Computed values

| crystal | space group | case | functional | remark | result |
|---|---|---|---|---|---|
| RhCuTe4 | P2/m | at 8 GPa | PBEsol+DMFT | - | largest lasting magnetic moment of any d shell in the paramagnetic regime 0.040 μ_B; maximum short-time (τ = 0) d-shell moment 1.125 μ_B; quasiparticle mass renormalization 1.016 |
| Ta3Mo | Cmcm | on the lattice of V3Mo | vdW-DF-cx | - | N(E) within ~0.2 eV of E_F 0.742 states/eV per atom |
| cubic HfPt3 | Pm-3m | lattice parameters set to VPt3 values | BEEF-vdW | - | lowest optical phonon frequency at Γ (imaginary shown as negative) 133.7 1/cm |
| monoclinic KTlLi4Nb2S8 | Pm | - | HSE | - | calculated lowest direct bandgap 3.470 eV; directionally averaged hole effective mass (harmonic mean) 1.682 m_0 |
| tetragonal CuNi2Co | P4/mmm | - | r²SCAN | - | V/N 10.9 Å3/atom |
| tetragonal CuAuIn4 | P4/mmm | - | r2SCAN+rVV10 | - | N(E) within ~0.2 eV of E_F 0.318 states/eV per atom |
| tetragonal NbNi4Al5 | P4/mmm | - | r²SCAN | - | formation energy per atom -0.63 eV atom⁻¹ |
| monoclinic Cu5Bi | C2/m | - | mTASK | - | N(E) within ~0.2 eV of E_F 0.257 states/eV per atom |
| Co3Si2 | R-3m | - | DFT-LDA | - | N(E) within ~0.2 eV of E_F 1.113 states/eV per atom; spin polarisation near the Fermi level -27.47 %; highest spin magnetic moment among all atomic sites 0.200 μ_B |
| Al5P3Sb2 | R3m | - | revTPSS | doubtful: it includes the strain energy of another functional's geometry | formation energy per atom -0.31 eV atom⁻¹ |
| tetragonal MnBeZn2O4 | I-42m | - | CAM-B3LYP | - | total magnetic moment per atom 0.62 μB/atom |
| cubic ZrRuTe | F-43m | [111] axis strained uniaxially by +0.8% | PET-OMat-S (machine-learned potential) | - | E_strained − E_unstrained 0.830 meV atom⁻¹; uniaxial stress (+ tensile, − compressive) 1.506 GPa |
| tetragonal ZnGa2SiAs4 | I-42m | - | r2SCAN+D4 | - | V/N 21.8 Å3/atom |
| tetragonal DyIrSi3 | I4mm | [100] axis strained uniaxially by +1% | PET-OMat-S (machine-learned potential) | - | E_strained − E_unstrained 0.552 meV atom⁻¹; uniaxial stress (+ tensile, − compressive) 1.085 GPa |
| PbCd2ZnSe4 | Pm | - | SevenNet-0 (machine-learned potential) | without LO-TO splitting | maximum zone-center phonon frequency (no LO-TO splitting) 176 1/cm |
| tetragonal Ga4SiGeSe2 | I-4 | - | HISS | - | incompressibility 67 GPa |
| MgPd2Ag | C2/m | - | r²SCAN | - | lattice constant a 5.893 Å; cell length b 5.888 Å; lattice constant c 3.645 Å; mass density 9.057 g/cm3; avg. NN distance r_NN 2.767 Å; average bond length from Ag to its 12 closest atoms 2.827 Å |
| orthorhombic AgSbS | Pmn21 | - | DFT-LDA | - | calculated band gap E_g 0.00 eV |
| tetragonal ZrPtPd2 | P4/mmm | - | HSEsol+SOC | without LO-TO splitting | maximum zone-center phonon frequency (no LO-TO splitting) 204 1/cm |
| CuZnSn2Sb4 | I-4 | at 4.5 GPa | r²SCAN | - | N(E) within ~0.2 eV of E_F 0.299 states/eV per atom |
| orthorhombic HfNb2AlC4 | Pmmm | - | r²SCAN | - | formation energy per atom -0.55 eV atom⁻¹ |
| triclinic BaAl2SiSe6 | P1 | - | GGA-PBEsol | doubtful | directionally averaged hole effective mass (harmonic mean) 0.891 m_0 |
| rhombohedral RbCd4P2As | R-3m | - | HSEsol+SOC | - | calculated band gap E_g 0.35 eV |
| trigonal YPd2AgGa2 | P-3m1 | - | GGA-PBEsol | - | c33 121.9 GPa; c44 37.03 GPa; Drude ħω_p (rms average over x, y and z) 6.024 eV; intraband plasma frequency ω_p (E ∥ ab) 6.349 eV; Drude ħω_p (c-axis component) 5.316 eV; product of resistivity and electron mean free path, averaged over directions 10.47 10⁻¹⁶ Ω m² |
| CuNiIn3 | P3m1 | on the lattice of PdNiIn3 | PBEsol+DMFT | - | calculated band gap E_g 0.00 eV |
| tetragonal MnGaAl | P42/mmc | - | r²SCAN | doubtful; without LO-TO splitting | maximum zone-center phonon frequency (no LO-TO splitting) 375 1/cm |
| trigonal ZrWNb2N4 | P3m1 | - | GGA-PBEsol | - | c33 564.3 GPa; c44 165.0 GPa; Poisson's ratio (Voigt–Reuss–Hill average) 0.276; isotropic aggregate V_P 7.428 km/s; shear sound speed (polycrystalline) 4.132 km/s; θ_D from elastic constants 623.7 K |
| trigonal LiHgBiF6 | P3 | - | GGA-PBEsol | without LO-TO splitting | maximum zone-center phonon frequency (no LO-TO splitting) 405 1/cm |
| orthorhombic Bi2SO6 | Ccce | - | MACE-MPA-0 (machine-learned potential) | - | V/N 13.4 Å3/atom |
| rhombohedral AgGeP | R3m | lattice parameters set to AgSiP values | HSE | - | avg. NN distance r_NN 2.320 Å; mean distance d_avg of the 4 nearest atoms from the Ge site 2.334 Å |
| tetragonal ordered Mg0.2Zn0.8Se | I-4 | - | DFT-LDA | without LO-TO splitting | maximum zone-center phonon frequency (no LO-TO splitting) 299 1/cm |
| orthorhombic Rb2Li2ZrTe4 | C222 | - | r²SCAN | - | lattice constant a 6.675 Å; cell length b 14.78 Å; lattice constant c 6.658 Å; mass density 3.975 g/cm3; avg. NN distance r_NN 3.017 Å; average bond length from Rb to its 18 closest atoms 4.272 Å |